First-principles data

| compound | symmetry | theory | remark | energy of mixing ΔE$_{mix}$ (reference states: LaCuO$_2$ and YCuO$_2$, both in space group R$\bar{3}$m) [meV per atom] |
|---|---|---|---|---|
| monoclinic LaYCu$_2$O$_4$ | No. 10 | LDA | doubtful: the cell and its end members may not have kept one structure | 16.00 |